vacuum-separated ZrO2 (001) slab containing 6 cation planes and constructed from the non-centrosymmetric orthorhombic structure (space group Pca2_1), polar axis c, 1×2 cell, with 2 × (OH⁻ added on the positive face and H⁺ added on the negative face), doped with 1 N for O and 1 F for O per 53 Å² cell, dopants in the outermost cation layer at the polarization's positive face
functional: r2SCAN+rVV10
remark: this method missed its lab check; includes a lasting rearrangement of the host
segregation energy from the film's middle (negative if favorable): -1.519 eV per N

free-standing GeO2 in the rutile structure (P42/mnm, (110) slab, thickness = 6 cation layers), p(2×1), clean surfaces, 2 substitutional N at O sites with 1 O vacancy per 36 Å² cell, dopants in the second cation layer from the surface
functional: PBEsol on r2SCAN+rVV10 geometries
remark: the same calculation in r2SCAN+rVV10 missed its lab check
segregation energy from the film's middle (negative if favorable): -0.228 eV per N

self-supporting (101)-cut sheet of tetragonal anatase (I41/amd) TiO2 made up of 6 layers of cations, 2×1 surface cell, unpassivated, 2 N substituting O plus 1 O vacancy per 39 Å² cell, dopants in the outermost cation layer
functional: PBEsol on r2SCAN+rVV10 geometries
remark: the same calculation in r2SCAN+rVV10 missed its lab check
segregation energy from the film's middle (negative if favorable): -0.080 eV per N